Calculated properties

ScTaFe(110) surface in Fmmm (6.8 Å thick film) was studied in PBEsol (remark: doubtful), where its work function φ equals 3.9 eV.
Within r2SCAN, LiIn(110) surface in Pm-3m (14.2 Å thick film) is found to have a near-Fermi-level density of states (DOS, window half-width ≈ 0.2 eV) of 0.262 states/eV per atom.
Hf<sub>3</sub>TiO<sub>8</sub> in I-42m was studied in MS2 (remark: doubtful: it includes the strain energy of another functional's geometry), where its formation energy from the elements equals -3.6 eV per atom.
Within TPSS, a Ca atom occupying a Sr lattice site in cubic strontium titanium oxide in Pm-3m (sublattice concentration 1/8) (remark: doubtful: it includes the strain energy of another functional's geometry) is found to have a substitutional energy of 0.3 eV.